Calculated properties

MgY2F8 in C2/m by mBEEF -> calculated band gap 8.42 eV
CuGd, (110) slab, about 12 Å thick, with Mg for the outermost Cu by GGA-PBEsol -> calculated band gap 0.00 eV
NbRuNiAl in I-4m2, (100) surface, 4.0 Å film by PET-OMat-S (machine-learned potential) -> surface energy 2.03 J/m²
hexagonal SnPdU(10-10) surface in P6_3/mmc, no. 194, 17.0 Å film by GGA-PBEsol -> net moment 0.91 μB per atom
sanguite (KCuCl3) in P21/c, (010) surface, 13.7 Å film by GGA-PBEsol (remark: not the ground state) -> surface energy 0.19 J/m²
2H-AlCuO2, point defect Rh_Cu, 25% Rh by rSCAN (remark: doubtful) -> net spin moment of the cell 0.314 μB, largest spin moment on one atom 0.240 μB
In5Ga2P3Sb4 in Cm, neutral P vacancy (site 2 of 3), 42-atom cell by GGA-PBEsol -> calculated gap between filled and empty levels 0.000 eV
rhombohedral CrInO2(11-20) surface in R-3m, no. 166, 6.0 Å film by GGA-PBEsol (remark: doubtful) -> density of states within about 0.2 eV of the Fermi level 0.465 states/eV per atom
trigonal Sn8Cu3Au5 in P3m1, no. 156, point defect Al_Sn (site 6 of 8), 1 in 24 by GGA-PBEsol -> substitution energy 0.03 eV
hexagonal Cu3Au in P6_3/mmc, no. 194, point defect Co_Cu, 1 in 18 by BEEF-vdW (remark: doubtful) -> density of states within about 0.4 eV of the Fermi level 0.418 states/eV per atom, net spin moment of the cell 1.201 μB
BaPtGe in P213, K substituting for Ba, 25% K by SCAN -> density of states within about 0.4 eV of the Fermi level 0.404 states/eV per atom
tetragonal SnCdCu2Te4 in I-42m, no. 121, point defect Sr_Cd, 1 in 4 by HSE (remark: doubtful) -> substitution energy -1.58 eV
cubic Al7Ni in Fm-3m, no. 225, point defect Zn_Al (next to 12 Al), 1 in 28 by PET-OMat-S (machine-learned potential) -> substitution energy 0.15 eV
tetragonal AlCr5 in P4/mmm, no. 123 by MACE-MPA-0 (machine-learned potential) -> bulk modulus 172 GPa
monoclinic W2O3I4 in C2/m, no. 12, two-dimensional structure, 2 layers by r²SCAN+rVV10 -> work function 4.85 eV
RhCo3Pt2 in P-3m1, (10-10) surface, 4.6 Å film by GGA-PBEsol -> net moment 1.27 μB per atom
orthorhombic RhZnCuO4 in Imma, no. 74, point defect Cd_Zn, 1 in 4 by DFT-LDA -> density of states within about 0.4 eV of the Fermi level 0.622 states/eV per atom
tetragonal Ti2GeO6(001) surface in P4_2/mnm, no. 136, 4.4 Å film by TASK -> ionization potential 5.05 eV
tetragonal Ti4HfC5(110) surface in I4/mmm, no. 139, 4.4 Å film by HSE (remark: doubtful: it includes the strain energy of another functional's geometry) -> surface energy 1.85 J/m²
Ti6MnP2 in P-62m, (10-10) surface, 5.9 Å film by r²SCAN (remark: doubtful) -> net moment 0.45 μB per atom
trigonal Ti2N in P-31m, no. 162 by HISS -> calculated band gap 0.00 eV
cubic HfCa6O8 in Fm-3m, no. 225 by DFT-LDA -> mean electron mass 0.68 electron masses
Mo5Se8Te2, sheet by HSE -> calculated widest gap near the Fermi level 1.954 eV, calculated gap between filled and empty levels 1.954 eV
K2CaSn2S4 in C2/m, (100) surface, 13.0 Å film by TM -> electron affinity 2.86 eV